## amorphous Al2O3 film on a monolayer of MoS2, S atom (bonded to 3 Mo at 2.39 Å; 3.1 Å from the defect's centre; 1.5 Å into the monolayer MoS2 from the interface) at an O dangling bond (backed by two Al) (charge -1; 1.1 Å into the amorphous Al2O3 from the interface) in a stack
HSE06 on HSE06+D3(BJ) geometries results
remark: one small model of the interface; includes a wider rearrangement of the stack
q_IAO(S) in the ground state: -0.12 e